Formula & Symmetry & Case & Theory & Remark & Result \\
\hline
the reaction AlH3(N(CH3)3)* → AlH2(N(CH3)3)* + H* on Al-terminated Al3Ta(110) precovered with 17.2 Al per nm² & - & 1.4 nm² cell & harmonic transition-state theory on r²SCAN+rVV10//rev-vdW-DF2 & the same calculation in rev-vdW-DF2 missed its lab check on clean surfaces' barriers; may be too fast, as any rise to the separated fragments isn't counted & base-10 logarithm of the forward reaction rate constant in s⁻¹ at 200 °C 10.1; base-10 logarithm of the forward reaction rate constant in s⁻¹ at 300 °C 10.7; base-10 logarithm of the forward reaction rate constant in s⁻¹ at 400 °C 11.1; base-10 logarithm of the reactive sticking coefficient at 300 °C 0.0 \\
bare W(110) & - & N atom (bonded to 2 C and Si, and to W of the surface) of intact adsorbed trimethyl(pyrrolidino)silane, coverage 0.88 per nm² & RPBE ΔSCF on r²SCAN+rVV10 geometries & its lab check passed, but had no case like this & N 1s binding energy (referenced to the Fermi level, calibrated to one measured line) 399.34 eV \\
amorphous In-Zn oxide (In:Zn = 2:1) & - & Zn atom (bonded to 4 O; 3.84 Å from the defect) at an O vacancy with one H 3.7 Å away (charge -1; as H on metal; the missing O was bonded to 1 In and 2 Zn; the metals nearest to the vacant site are Zn at 1.7 Å, In at 1.8 Å, Zn at 1.8 Å, Zn at 3.0 Å and In at 3.4 Å) & r²SCAN & such values missed their lab check; a learned potential made the glass; it may ionize in a larger cell; metals trap two of the electrons, and in HSE06 such forms are almost never as stable as charge +1 & nuclear quadrupole coupling constant C_Q of ⁶⁷Zn -29.3 MHz; asymmetry parameter η of the electric field gradient tensor 0.62 \\
F-adsorbed ZrN(100) (θ = 7.2 F/nm², initially adsorbate-free surface) & - & removal of one surface atom as ZrF4(g), 0.84 nm² slab cell & r²SCAN+rVV10 & not checked against measurements; an upper bound & E_rem, lowest value among the sites found, any ligands sourced from the surface 4.47 eV \\
clean Co(0001) & - & ordered monolayer of the carboxylic acid C12H22O2 (R-COOH → RCOO* + ½ H2, R = undec-10-enyl), areal density 5.44 nm⁻², 2-molecule supercell & optB88-vdW on rev-vdW-DF2 geometries & this kind of calculation missed its lab check; such changes were mostly too negative; noisy by about 0.05 eV & ΔΦ -1.18 eV \\
amorphous In-Ga-Zn oxide (In:Ga:Zn = 3:1:1) & - & O atom (bonded to 2 In and 1 Ga; 3.59 Å from the defect) at interstitial H (charge -1; as H on metal; nearest metals In at 1.9 Å, In at 2.2 Å, Ga at 2.8 Å, Zn at 2.9 Å and In at 2.9 Å) & LAK on r²SCAN geometries & such values missed their lab check; a learned potential made the glass; usually not the lowest form at this charge & ¹⁷O quadrupolar coupling constant C_Q 4.76 MHz \\
monoclinic HfO2 & P2_1/c & Lu–vacancy defect pair (Lu_Hf–V_O), charge 0, spin 1/2, on the O site with 3 Hf at a mean 2.08 Å, about C1 symmetry, nucleus: O with 3 Hf at 2.04 to 2.17 Å, 3.73 Å from the atom with the most spin & r²SCAN on HSE06 geometries & - & nuclear quadrupole coupling constant of ¹⁷O 1.03 MHz; atomic spin population (Voronoi partitioning) 0.036 electrons \\
Ru substituting for Al at the coincidence interface of Al-terminated θ-CuAl2(001) with Ti(0001) & - & substituting for Al 1.3 Å from the interface plane, one solute atom per 1.08 nm², matched at 3:15 surface cells, rotated by 15°, Ti strained by 0.1% and -3.6% & r²SCAN & not checked against measurements; an idealized interface, with no sites tried inside the Ti; the partner has distorted; the host has moments that may be an artifact; the interface was relaxed in a higher electronic state & bulk-to-segregation-site energy difference for the solute, substitutional in bulk CuAl2 as reference (negative = exothermic segregation) -1.17 eV \\
F on O's site in amorphous Ga-Zn oxide (Ga:Zn = 2:1) & - & - & HSE06 & a learned potential made the glass; not checked against measurements & site-to-site standard deviation of the +1/-1 thermodynamic transition level 0.24 eV \\
In-Ga-Zn oxide (amorphous, 5:1:3 metal atomic ratio) & - & 13 O atoms (those within 4 Å of the defect) at an O vacancy (charge 0; the missing O was bonded to 3 In and 1 Zn; nearest metals Zn at 1.7 Å, In at 2.0 Å, In at 2.2 Å, In at 2.8 Å and Zn at 3.0 Å) & r²SCAN & not checked against measurements; a learned potential made the glass; it may ionize in a larger cell & mean initial-state chemical shift in O 1s binding energy with respect to the same sites in the defect-free host -0.01 eV \\
amorphous In-Zn oxide (In:Zn = 1:2) & - & O atom (neighbours Zn at 1.95 Å (which has 4 O), Zn at 2.03 Å (4 O), In at 2.06 Å (6 O), Zn at 2.26 Å (5 O)), defect-free, quenched sample 7, 1 eV broadening, energy scale calibrated to ZnO's measured peak & r²SCAN with half a core hole & such values missed their lab check; a learned potential made the glass & O K-edge onset energy (σ = 0.25 Mb) 531.18 eV; O K-edge XAS intensity-weighted average energy (IWAE, 528–548 eV) 538.77 eV; position of the 1st of 4 absorption peaks at the O K edge 533.3 eV; energy position of oxygen K-edge XANES peak 2 of 4 535.0 eV; energy of the 3rd of 4 peaks in the O K-edge XAS spectrum 541.8 eV; location of the 4th of 4 maxima in the O K-edge absorption cross-section 546.2 eV \\
Al(C2H5)2Cl adsorbed on θ-CuAl2(101) (Al/Cu-terminated) & - & - & r²SCAN+rVV10//rev-vdW-DF2 & the same calculation in rev-vdW-DF2 missed its lab check & adsorption energy E_ads (negative = bound) -1.68 eV; ΔEf [Al(s), CH4(g), HCl(g), H2(g) reference] 0.34 eV \\
Si2H6 silylation of the tantalum precursor Ta((CH3)3CN)(N(CH3)2)3 in the gas phase, forming Ta((CH3)3CN)(N(CH3)2)2(SiH3) and releasing SiH3N(CH3)2 & - & - & ωB97M-V//ωB97X-D3(BJ) & not checked against measurements & reaction Gibbs free energy (T = 100 °C, p = 1 bar) 13.9 kJ mol⁻¹; reaction Gibbs free energy (T = 200 °C, p = 1 bar) 10.6 kJ mol⁻¹; reaction Gibbs free energy (T = 300 °C, p = 1 bar) 7.4 kJ mol⁻¹; reaction Gibbs free energy (T = 400 °C, p = 1 bar) 4.3 kJ mol⁻¹ \\
Ge-doped m-Hf0.75Zr0.25O2 (P21/c), 3.12 cat% Ge & - & σ = 0, single SQS configuration, Hf23Zr8GeO64 & HSE06 & not checked against measurements & direction-averaged optical permittivity 4.32 \\
SiH3N(CH3)2 adsorbed on Si-terminated IrSi(011) (b < a < c) precovered with 7.6 Si nm⁻² & - & slab cell with a surface area of 1.57 nm² & RPBE//rev-vdW-DF2 & the same calculation in rev-vdW-DF2 missed its lab check on clean surfaces & adsorption energy E_ads (negative = bound) 0.06 eV \\
a-GeSe & - & reaction Ge-Ge + CH3OH → Ge-OCH3 + H-Ge of one molecule with one Ge-Ge bond, at one 2.6 Å bond picked as typical, with the attacked Ge bonded to 3 Se and 1 Ge, and the leaving Ge to 2 Se and 1 Ge at angles of 94° and 103° to the bond, with the molecule beside it, before it reacts & r²SCAN+rVV10 & a learned potential made the glass & attacked germanium to leaving germanium distance 2.62 Å; Ge–O_mol distance at the attacked Ge 3.62 Å; distance between the O of the molecule and the transferred H 0.97 Å; Ge(leaving)–H(transferred) distance 4.18 Å \\
surface-hydroxylated anatase TiO2(001) (4.7 OH_t/nm²) & - & O atom (in C6H18N3O3Ti; bonded to O and C, and to Ti of the surface) of the adsorbed product of the step O-Ti(NMe2)3* + O3 → O-Ti(NMe2)2(NMeCH2-OOOH)* (earlier: Ti(NMe2)4 binds at O-H and loses NMe2 as HNMe2), surface concentration Γ = 0.78 nm⁻² & r²SCAN on r²SCAN+rVV10 geometries & the real surface's full reconstruction is left out; the product may have lower forms; less sure, as electrons probably drifted into a level that the hole pulls down & O Bader charge (core-hole state, incl. hole charge) -0.35 e; Bader electron gain ΔN of the adsorbate in response to core ionization (overestimates the transferred charge) 0.14 \\
TiC & Fm-3m & phosphorus trapped by the titanium vacancy, P coordination: 4 C, host C off-site & r²SCAN+rVV10 on rescaled r²SCAN geometries & not checked against measurements; the lowest interstitial has a host atom off its site, which may take a high barrier to reach; in the undisturbed crystal it would dissolve less, bind to vacancies more strongly and perhaps move faster; the lone vacancy reconstructs, with host C displaced off the lattice sites & Eb of interstitial P to the vacancy (no ZPE, Eb > 0 for attraction) 5.73 eV; vacancy trap binding energy for the phosphorus interstitial (attraction positive, r2SCAN ZPVE included) 5.72 eV \\
IrAl & Pm-3m & Cu diffusing by the vacancy mechanism, substitutional on the Ir site, paired with V_Ir & PBEsol on r²SCAN geometries & not checked against measurements; an upper bound; activation energies built on it missed their lab check & barrier to long-range 3D migration 4.43 eV; energy of the highest solute–vacancy exchange transition state above the lowest-energy solute–vacancy pair 1.69 eV \\
otherwise clean AlN(10-10) surface & - & reaction NH2* + H* → NH* + H2(g) (elimination from an adsorbed fragment; the group's H leaves with the other site's H) at two bonded surface atoms (Al-NH2 and N-H), in-plane supercell area 1.23 nm² & r²SCAN+rVV10 & other bonds change too; the initial surface has a lower form; the path's product lies well above the lowest; the surface rearranged as it relaxed & zero-point vibrational contribution to the energy of reaction to the separated products -0.28 eV \\
reaction SiH3CH3* → CH3* + SiH3* on Ru/Si-terminated CsCl-type RuSi(110) precovered with 3.1 PF3 per nm² & - & slab cell with a surface area of 0.97 nm² & harmonic transition-state theory on rev-vdW-DF2 & this method missed its lab check on clean surfaces' barriers; it may split as it lands; the surface itself rearranges & base-10 logarithm of the forward reaction rate constant in s⁻¹ at 200 °C -0.1; base-10 logarithm of the forward reaction rate constant in s⁻¹ at 300 °C 2.1; base-10 logarithm of the forward reaction rate constant in s⁻¹ at 400 °C 3.7 \\
gaseous InCl3(NCMe) & - & name: (acetonitrile)trichloroindium & CCSD(T)//ωB97X-D3(BJ) & not checked against measurements & first vertical ionization energy 10.93 eV; adiabatic IE 9.96 eV; adiabatic electron affinity (AEA) with the anion as a loose complex of fragments 1.96 eV; vertical electron detachment energy of the weakly bound anionic fragment complex 3.96 eV \\
CdS & P6_3mc & WZ, [0001] tension, other σij = 0 & r²SCAN & - & interatomic distance of the most elongated Cd-S neighbor pair at 0% strain in tension 2.549 Å; interatomic distance of the most elongated Cd-S neighbor pair at 1% strain in tension 2.554 Å; interatomic distance of the most elongated Cd-S neighbor pair at 2.5% strain in tension 2.563 Å; interatomic distance of the most elongated Cd-S neighbor pair at 5% strain in tension 2.584 Å; interatomic distance of the most elongated Cd-S neighbor pair at 7.5% strain in tension 2.611 Å; interatomic distance of the most elongated Cd-S neighbor pair at 10% strain in tension 2.646 Å \\
indium gallium oxide (amorphous, 1 In per 2 Ga) & - & Ga atom (bonded to 4 O; to 5 O without the defect; 3.93 Å from the defect) at an O vacancy holding one H (charge -1; as H on metal; the missing O was bonded to 3 Ga; nearest metals Ga at 2.0 Å, Ga at 2.0 Å, Ga at 2.6 Å, In at 3.2 Å and Ga at 3.3 Å) & r²SCAN & not checked against measurements; a learned potential made the glass; metals trap two of the electrons, and in HSE06 such forms are almost never as stable as charge +1; without the cell's charged background, about 0.2 eV higher per unit of positive charge; with the core hole its sign may differ & Ga 1s XPS binding energy shift (initial-state approximation) referenced to the mean of all Ga sites in the defect-free film -0.23 eV; initial-state ΔBE(Ga 1s) vs. the same atom without the defect 0.00 eV \\
elementary step Hf(NH)Cl* + H* → Hf(NH)* + HCl* on Hf/N-terminated HfN(100) & - & - & harmonic transition-state theory on r²SCAN+rVV10//rev-vdW-DF2 & the same calculation in rev-vdW-DF2 missed its lab check on barriers; freeing the products takes more than this barrier; the path's real top is probably higher; only an estimate, as no saddle converged; a reactant or product has no intact minimum & log10 of the forward rate constant in site⁻¹ s⁻¹ at 200 °C and unit coverages -20.5; log10 of the forward rate constant in site⁻¹ s⁻¹ at 300 °C and unit coverages -14.4; log10 of the forward rate constant in site⁻¹ s⁻¹ at 400 °C and unit coverages -10.1 \\
breaking of the Si-O bond by H2O attack on Si(CH3)(OH)2-OSiH3 (a molecular model of low-k organosilicate) in aqueous media & - & microsolvated by 2 additional waters, in pure water, associative channel & ωB97M-V/SMD//B3LYP-D4 & this method missed its lab check & Δ‡G at 25 °C (greatest increase from the reactants or any preceding local minimum) 116.5 kJ mol⁻¹; log10 of the Eyring rate constant per bond (s⁻¹) in pure water at 25 °C -7.6 \\
Mo/o-Hf0.5Zr0.5O2/Mo stack in short circuit ((001)-oriented Pca2_1 film, (110)-oriented metal) & - & 8 cation planes thick, ordered alloy, bcc Mo strained to the oxide's in-plane lattice, abrupt single-domain model, P relative to fluorite (cubic), polarization up, one extra O atom between cation planes 7 and 8 from the bottom, 79 Å² per O, neutral, plane index counted from the interface the polarization points away from & r²SCAN+rVV10 & not checked against measurements; the defect may be spread over several sites & cation ⟨q_Bader⟩ in cation layer 1 2.45 e; cation ⟨q_Bader⟩ in cation layer 2 2.67 e; cation ⟨q_Bader⟩ in cation layer 3 2.67 e; cation ⟨q_Bader⟩ in cation layer 4 2.67 e; cation ⟨q_Bader⟩ in cation layer 5 2.67 e; cation ⟨q_Bader⟩ in cation layer 6 2.67 e \\
upward diffusion of subsurface nitrogen at the Si/Ti-terminated (210) facet of TiSi & - & axes b < c < a, the most weakly bound atom of an adsorbed layer of 10.3 N atoms/nm² (10 per cell), with the others left on the surface, from its most stable site 2.15 to 4.3 Å deep to that up to 2.15 Å deep & RPBE on rescaled rev-vdW-DF2 geometries & not checked against measurements; the layer reconstructs the surface, and other reconstructions may be lower & Ea (overall, without ZPE) 1.10 eV \\
amorphous In-Ga-Zn oxide (In:Ga:Zn = 2:1:3) & - & Zn atom (bonded to 4 O at 1.92 to 2.08 Å), defect-free, quenched sample 4 & r²SCAN with semicore states & such values missed their lab check; a learned potential made the glass & nuclear quadrupole coupling constant C_Q of ⁶⁷Zn 21.0 MHz \\
GaN & - & Li–Mn defect pair (Li_Ga–Mn_Ga), charge 0, spin 1, about Cs symmetry, nucleus: Ga with 4 N at 1.92 to 2.00 Å, 3.18 Å from the atom with the most spin, mean of 2 alike & r²SCAN on HSE06 geometries & the isotropic part lacks core polarization; in a test radical the isotropic part was over 25% off the all-electron value & isotropic hf interaction constant a of ⁶⁹Ga 36.5 MHz; anisotropic part (A∥ − a_iso)/2 of the ⁶⁹Ga hyperfine interaction 2.55 MHz \\
clean GaN(000-1) 2x2, Ga adatom model & - & neutral S atom on N's site, in-plane supercell area 1.05 nm² & r²SCAN+rVV10 & this method missed its lab check; the polar slab has an unscreened field; the reference has a trapped carrier, so it depends on that one's depth & segregation energy to an adatom-bearing site of the outermost atomic layer from the fifth (negative values favor segregation) -1.64 eV; E_seg from atomic layer 5 to a 3-fold surface-layer site (negative if favourable) -1.61 eV; segregation energy from the fifth to the third atomic layer (negative if favorable) -1.03 eV \\
clean Al(111) & - & B atom (in B2H5; bonded to 3 H and B, and to Al of the surface) of the adsorbed product of the step B2H6 → H* + B2H5* (B2H6 dissociates at its B-H bond), surface concentration Γ = 0.91 nm⁻² & r²SCAN ΔSCF on r²SCAN+rVV10 geometries & not checked against measurements; the product may have lower forms & work-function-corrected B 1s BE shift (adsorbate-free surface Φ added) relative to B bonded to 4 H and B in gas-phase B2H6 -3.62 eV; B 1s core-level shift in the initial-state approximation (referenced to B bonded to 4 H and B in gas-phase B2H6, with the pre-adsorption work function added) -0.05 eV; final-state part of ΔBE(B 1s) vs. B bonded to 4 H and B in B2H6(g) (work function Φ of the adsorbate-free surface added) -3.57 eV \\